Calculations on the Sc-Rh-In compound Sc5RhIn4 in P4/mmm with DFT (r2SCAN) (remark: metallic, and in good metals electrons carry most of the heat) yield a B/G of 1.93, a compressional wave velocity of 4.69 km/s, a shear-wave speed cs of 2.59 km/s, an average acoustic velocity of 2.89 km/s, a Debye temperature of 311 K and a minimum phonon thermal conductivity of 0.72 W m-1 K-1.
Calculations on the Ti-In compound Ti5In in P-62m with DFT (r2SCAN) yield an unscreened Drude plasma energy of 2.51 eV, a lowest plasmon frequency of 14.62 eV, a plasmonic quality factor −ε1/ε2 at 633 nm of 0.08, a solar absorptance αs (opaque) of 40 %, a VLT (10 nm film) of 21 % and an average interband ε₂ between 800 and 2500 nm of 45.
With DFT (r2SCAN), we obtain for the Ti-Zn-Ga compound Ti6ZnGa in Pm-3 an enthalpy of formation of -0.23 eV per atom.
Calculations on BaCo3(CO3)4 in R3 with r²SCAN+U yield a shear modulus G of 34.4 GPa, a Young's modulus E of 91.6 GPa, a Poisson ratio of 0.33, a mass per unit volume of 4.17 g/cc, a bulk modulus of elasticity of 81.4 GPa and a universal anisotropy of 1.1.